Computed values

- Ge3Si2 in Cm, #8: GFN1-xTB (tight binding) volume 23.4 Å³ per atom
- C, N substituting for C in a sheet, 1 in 32: DFT (PBE) (remark: doubtful: the moment doesn't fit the electron count, so bands are partly filled on this k-mesh) net spin moment of the cell 0.555 μB, largest spin moment on one atom 0.055 μB
- BiSbSTe2 in Cm, #8: r2SCAN+rVV10 mean electron mass 0.17 electron masses
- CuO (cupric oxide) in P42/mmc, #131, (101)-oriented surface, slab thickness = 10.1 Å: DFT (PBEsol) mean distance to the nearest neighbour 1.874 Å, distance between the film's outermost nuclei 8.586 Å, shortest distance between two atoms 1.822 Å
- 1T-titanium diselenide, 2D sheet, 5 monolayers: optB88-vdW density of states within about 0.2 eV of the Fermi level 0.282 states/eV per atom
- orthorhombic osmium diboride in Pmmn, #59, neutral vacancy on the B sublattice (VB), boron-rich, 24 atoms/cell: LAK (remark: doubtful: it includes the strain energy of another functional's geometry) defect formation energy 0.86 eV
- GaSb, (10-10) film, about 11 Å thick, with As for the outermost Sb: DFT (PBE) electron affinity 4.16 eV
- HfZr3N4 in Imm2, #44, (100)-oriented surface, slab thickness = 7.9 Å: r2SCAN meta-GGA work function 3.89 eV
- MoReSn2S8 in P3m1, #156, neutral vacancy on the S sublattice (VS) (site 2 of 8), 36-atom cell, μi = μi(pure element): DFT-LDA (remark: doubtful: it includes the strain energy of another functional's geometry) defect formation energy 1.17 eV
- NbMoCN in P3m1, #156, N-site O (ON) (next to 6 Mo), 1 in every 8 substituted: DFT (PBE) substitution energy -1.15 eV
- CuPt-ordered InGaAs2 in R3m, #160, In-site Sn (SnIn), biaxial ε∥ = +0.8% in (0001) ({111} in cubic indices), 25% Sn: DFT (PBE) calculated gap between filled and empty levels 0.000 eV
- Al4PAs3 in Pmm2, #25, P-site S (SP), doped at 1 in 4, biaxially strained by -2.4% in the (001) plane: DFT (PBEsol) substitution energy 0.28 eV
- Zr3CN in R32, neutral Zr interstitial, 30-atom cell, from the pure elements: SevenNet-0 (machine-learned potential) defect formation energy 4.40 eV
- HfSeS in Cm, #8: PBE+D3(BJ) volume 23.0 Å³ per atom
- Li4SiO4 in P-1, neutral O vacancy (site 3 of 4), 54-atom cell, from the pure elements: PBE+D3 (remark: doubtful: it includes the strain energy of another functional's geometry) defect formation energy 6.05 eV
- Rb2Zr3OF12 in R-3m, #166, neutral Rb interstitial (Rb_i), 36-atom cell, μi = μi(pure element): PET-OMat-S (machine-learned potential) defect formation energy -0.44 eV